First-principles data

| Formula | Symmetry | Functional | Mixing energy relative to K$_3$Ag$_3$Sb$_2$ and Rb$_3$Ag$_3$Sb$_2$ in the R$\bar{3}$m structure [meV atom⁻¹] |
|---|---|---|---|
| KRb2Ag3Sb2 | R-3m | r2SCAN+D3(BJ) | 20.78 |